HgNbO3 [P-1]
functional: r2SCAN+D4
minimum optical vibrational frequency: 38 cm⁻¹
highest Γ-point phonon frequency including LO–TO splitting: 847 cm⁻¹
combined spectral width of the hyperbolic regions: 594 cm⁻¹
frequency of the softest polar mode: 38 cm⁻¹

Zr5Ti9S28 [C2/m]
functional: r2SCAN+rVV10
minimum optical vibrational frequency: 51 cm⁻¹
highest Γ-point phonon frequency including LO–TO splitting: 385 cm⁻¹